First-principles data

- pristine Pt(111), reaction Ru(acac)2(CO)2 → Ru(acac)(CO)2* + acac* (Ru(acac)2(CO)2 = bis(acetylacetonato)dicarbonylruthenium), simulation cell cross-section 1.67 nm²: rev-vdW-DF2//r2SCAN+rVV10 (remark: r2SCAN+rVV10 missed its lab check on barriers; a higher saddle may lie on the way; its electronic state is in doubt; the adsorbed molecule has a nearly broken bond; the saddle may be that of another motion) activation barrier relative to the adsorbed state 0.99 eV
- disordered RuO2 layer on Ru(0001), with 3.8 OH per nm² (a model of ruthenium's native oxide), reaction RuCp2 → C10H9Ru* + H* (by C-H scission; RuCp2 = bis(cyclopentadienyl)ruthenium), 1.57 nm² cell: optB88-vdW//r2SCAN+rVV10 (remark: r2SCAN+rVV10 missed its lab check on barriers; a higher saddle may lie on the way; a lower path may exist; its electronic state is in doubt; one patch of a glass that a learned potential made) activation barrier relative to the adsorbed state 1.97 eV, energy of the transition state with respect to the separated reactants 0.85 eV
- amorphous SiO2 with 4.1 OH per nm², triisobutylaluminium adsorbed on a full inhibitor layer of (dimethylamino)trimethylsilane (bound by SiMe3(NMe2) + H* → SiC3H9* + C2H7N; 2.8 per nm²), 1.45 nm² cell: ωB97M-V//r2SCAN+rVV10 (remark: not checked against measurements; one patch of a glass that a learned potential made; the slab has a lower form) E_ads of the molecule (negative = bound) -0.83 eV
- bare TiN(100), reaction Ru(cymene)(chd) → Ru(chd)* + cymene* (Ru(cymene)(chd) = (1,3-cyclohexadiene)(p-cymene)ruthenium) at a full inhibitor layer of acetic acid (bound by AcOH → C2H3O2* + ½ H2; 5.6 per nm²), 1.78 nm² cell, gas at 10 Pa: transition-state theory on optB88-vdW//r2SCAN+rVV10 (remark: not checked against measurements; a surface atom is drawn up, over an unknown barrier; from a constrained structure, not a true saddle; its electronic state is in doubt; the inhibitors move aside, over an unknown barrier; with estimated vibrations) log10[k(250 °C)/s⁻¹] for the adsorbed precursor state reacting -46.0